First-principles data

ωB97M-V/C-PCM//B3LYP-D4 run on OH⁻-mediated In–Sb bond scission in the InSb model cluster InCl2(H2O)-SbH2 in water, 3 more waters included explicitly, 1 mol dm⁻³ etchant, proceeds by hydrolysis (remark: this method missed its lab check; the metal has fewer neighbors than in many solids, so may react far more easily than its film; the metal may hold too few waters; ωB97M-V's barriers on metals are below measured ones) finished: effective activation Gibbs energy at 25 °C (maximum rise above the lowest preceding minimum, reactants included) = 109.0 kJ mol⁻¹, log10(k_Eyring/s⁻¹) per bond at 25 °C with 1 mol/L etchant = -6.3
DD-PBE0 on HSE06 geometries run on Si-I, scandium at an interstitial site, charge +1, spin 1, about C3v symmetry, nucleus: Si with 4 Si at 2.35 to 2.48 Å and 1 Sc at 2.77 Å, 2.77 Å from the atom with the most spin, mean of 3 alike (remark: the ground state is unsure) finished: net spin within the atom's Voronoi cell = 0.069 electrons
B2GP-PLYP-D3(BJ)//ωB97X-D3(BJ) run on the gas-phase dissociative electron attachment e⁻ + ZrF4(NHMe2) → ZrF3(NHMe2)⁻ + F (remark: not checked against measurements) finished: 0 K thermochemical limit for the reaction = 6.40 eV
HISS run on substitutional nitrogen impurity (N_O) in an amorphous oxide of In and Ga in the atomic ratio 1:5, O site, d(Ga–O) = 1.87, 1.91, 1.92 Å in the defect-free cell (remark: a learned potential made the glass; not checked against measurements, and a related check on crystals missed; a single hole may be bound too weakly; one site in one model) finished: effective U parameter (correlation energy) = 0.58 eV
harmonic transition-state theory on rev-vdW-DF2 run on Al(Me-amd)(CH3)* → Al(CH3)* + Me-amd* on Al/Sc-terminated Al3Sc(111), Me-amd: N,N'-dimethylacetamidinate (remark: this method missed its lab check on barriers; DFT didn't follow the whole path) finished: log₁₀ of the forward rate constant kf (s⁻¹) at 200 °C = 8.1, log₁₀ of the forward rate constant kf (s⁻¹) at 300 °C = 8.7, log₁₀ of the forward rate constant kf (s⁻¹) at 400 °C = 9.2, log10 of the site-normalized backward rate constant in s⁻¹ at unit coverages, 300 °C = 9.5
rev-vdW-DF2 run on pseudomorphic iridium on silver (110) (remark: the same calculation in r2SCAN+rVV10 missed its lab check on wetting; two layers have merged into one denser, buckled layer) finished: ΔE per atom for adding monolayer 3 from unstrained bulk metal = 0.68 eV
r²SCAN run on In-deficient site (V_In) with 2 H added, close to the a-HfO2/a-In3GaZn2O8 interface, 3.2 Å from interface 1 on the amorphous In3GaZn2O8 side (remark: one site in one model; not checked against measurements) finished: −ΔE for the capture of 2 free H atoms, with q = -1 before and after capture = 9.05 eV, binding energy of 2 H relative to free atoms (positive = bound), with the Fermi level at midgap of amorphous In3GaZn2O8 = 9.05 eV, binding energy of 2 H relative to free atoms (positive = bound), with the Fermi level at the conduction band minimum of amorphous In3GaZn2O8 = 8.24 eV
HSE run on 2H-WSe2 in P63/mmc, Pd on W's site finished: ZPL of the conduction-band-to-defect transition (initial charge state 0) = 0.77 eV, Franck–Condon shift for electron capture at charge 0 = 0.07 eV, PL peak position for radiative electron capture by the 0 charge state = 0.71 eV, PL FWHM (300 K, electron capture, initial charge 0) = 0.14 eV